First-principles data

Calculations on Ag2ZnSnTe4 (I-42m) with HSE yield a formation energy of -0.32 eV atom⁻¹.
With MACE-MPA-0 (machine-learned potential), we obtain for ScSr₂SbO₆ (I4/m) a formation energy of -2.86 eV atom⁻¹.
Calculations on PtRh₂LaB (P4/mmm) with HSE (remark: doubtful: it includes the strain energy of another functional's geometry) yield a formation energy of -0.95 eV atom⁻¹.
With optB88-vdW, we obtain for HfLi₂K₂Te₄ (C222) a formation energy of -1.05 eV atom⁻¹.
Calculations on Ba2Au (Amm2) with GGA-PBEsol yield a formation energy of -0.44 eV atom⁻¹.
Calculations on CaRuSn (P4/nmm) with GGA-PBEsol yield a formation energy of -0.40 eV atom⁻¹.
With PET-MAD-S 1.6 (machine-learned potential), we obtain for AuSrBaSb (F-43m) a formation energy of -1.08 eV atom⁻¹.
With PET-OMAD-S (machine-learned potential), we obtain for InZnCuTi (Pmmm) a formation energy of -0.12 eV atom⁻¹.